Crystal	Symmetry	Case	lab value	Functional	Remark	Ionization energy [eV]
Bi6Sb2Se11S	-	sheet	-	PBEsol+D3(BJ)	-	5.89
Ga4PAs3(010) slab	Cm	8.0 Å thick	-	HSE06@PBE	-	5.43
Mg3ZnO4(010) slab	C2/m	4.5 Å thick	-	DFT (PBEsol)	-	4.31
thenardite (Na2SO4)	Fddd	(010) surface, 9.8 Å film	-	DFT-LDA	-	6.69
cuprite-type silver oxide(111) slab	-	10.9 Å thick	-	DFT-LDA	-	5.44
HfSSe	P3m1	two-dimensional (2D) nanosheet, number of layers: 3	-	PBE+D3(BJ)	-	5.68
B2 cesium chloride(110) slab	-	11.2 Å thick	CsCl (Pm-3m): ionisation energy 7.71 eV (photoelectric threshold)	HSE06 hybrid DFT	-	6.33
Al3PAs2(11-20) slab	P3m1	5.9 Å thick	-	DFT (PBEsol)	-	5.44
ScYO3	C2/m	(100) surface, 5.8 Å film	-	DFT (PBEsol)	-	5.73
Cd2PCl(11-20) slab	R3m	8.6 Å thick	-	r2SCAN meta-GGA	-	5.51
YSc4N5(100) slab	C2/m	18.6 Å thick	-	DFT (PBEsol)	-	3.85
wurtzite CuI	P63mc	(10-10) surface, 3.7 Å film	CuI (F-43m): ionisation energy 6 eV (photoemission threshold)	PBE+D3	-	4.47
CrSBr	Pmmn	sheet, 2 layers	-	HSE03	-	6.79
Sb2Se2Te	R-3m	two-dimensional (2D) nanosheet, 1 ML	-	HSE06 hybrid DFT	-	5.75
SnGeO4(010) slab	Cmmm	9.8 Å thick	-	HSE06@PBE	-	8.51
Ga2AlAs3(11-20) slab	P3m1	6.0 Å thick	-	DFT (PBEsol)	-	5.15
WMo2S6	Cm	two-dimensional (2D) nanosheet, number of layers: 2	-	DFT (PBEsol)	doubtful	5.37
aluminum nitride(110) slab	Fm-3m	10.0 Å thick	AlN (P63mc): ionisation energy 9.5 eV (air-exposed epitaxial film, unchanged after sputter and anneal, synchrotron ARUPS)	LAK	-	4.69
YIn2GaN4	Cm	(010) surface, 5.4 Å film	-	r2SCAN+D3(BJ)	-	4.56
beta-MgCl2	P-3m1	sheet, 1 layer	-	rev-vdW-DF2	-	8.38
NaCoOTe(11-20) slab	R3m	6.5 Å thick	-	DFT (PBEsol)	doubtful: the cells may differ in a second way, such as a distortion that only some of them made, so their differences needn't come from the stated change	3.96
Sn2S3Se	Pmc2_1	two-dimensional (2D) nanosheet, 1 ML	-	PBE+D3(BJ)	doubtful	6.42
InGa2Al2P5	R3m	(11-20) surface, 7.8 Å film	-	DFT (PBEsol)	-	5.52
RbBSe3(001) slab	P2_1/c	5.9 Å thick	-	DFT (PBEsol)	-	4.71
In3PAsSb	P3m1	(11-20) surface, 6.5 Å film	-	DFT (PBE)	-	4.91
germanium dioxide	-	(101)-oriented film, approx. thickness 7 Å, S instead of the outermost O	-	LAK	-	6.59
BAlN2	P3m1	(11-20) surface, 8.6 Å film	-	MS2	-	5.19
3C-silicon carbide(110) slab	F-43m	d_slab = 4.6 Å, hydrogen termination	-	HSE06 hybrid DFT	-	5.91
MgZnSe2(11-20) slab	P3m1	6.2 Å thick	-	DFT (PBEsol)	-	5.96
PbGeSe2	-	two-dimensional (2D) nanosheet	-	rSCAN	doubtful	5.10
Sb2SSeTe	R3m	two-dimensional (2D) nanosheet, number of layers: 3	-	PBE+D3(BJ)	doubtful	4.75
GaAlAs2(010) slab	Cm	8.0 Å thick	-	MS2	-	5.42